{"formula": "Zr4Pt2Pd2AlGa3", "sg": "No. 44", "xc": "SG4", "remark": "doubtful: it includes the strain energy of another functional's geometry", "excess enthalpy over a mechanical mixture of P-6m2 Zr2PtPdGa2 and P-6m2 Zr2PtPdAl2 [meV atom⁻¹]": -3.520}